Compound; Case; Theory; Remark; O 1s BE (vs. E_vac of the adsorbate-free surface, one-point calibration to experiment) [eV]; Oxygen 1s core-electron binding energy shift (ΔCEBE) from the same level in the substrate [eV]; O 1s CLS in the initial-state approximation, relative to the substrate peak [eV]; ΔBE_final(O 1s) vs. substrate peak [eV]
low-cristobalite SiO2 (101) facet terminated by single silanols at 4.9/nm²; "surface O atom (bonded to Si, and to Si of the adsorbate; level with the adsorbate-free surface's top heavy atom) beside the adsorbed product of the step O-H* + SiH(NMe2)3 → O-SiH(NMe2)2* + HNMe2, surface coverage 0.61 nm⁻²"; r2SCAN ΔSCF on r2SCAN+rVV10 geometries; "its lab check passed, but had no case like this; the product may have lower forms"; 537.82; -0.15; -0.11; -0.04